Calculated properties

Calculations on the (11-20) surface of AgBiPI in R3m (8.1 Å film) with DFT-PBEsol yield an ionisation energy of 4.93 eV.